Computed values

Formula	Symmetry	System	Method	⁹¹Zr quadrupole coupling constant C$_{Q}$ [MHz]	∫(ρ↑ − ρ↓) dV over the atom's Voronoi cell [electrons]
monoclinic ZrO2	P21/c	Al on Zr's site next to a vacancy of O, charge +2, spin 1/2, on the O site with 3 Zr at a mean 2.09 Å, about C1 symmetry, nucleus: Zr with 7 O at 2.04 to 2.28 Å, 4.73 Å from the atom with the most spin	r²SCAN on HSE06 geometries	-26.7	0.003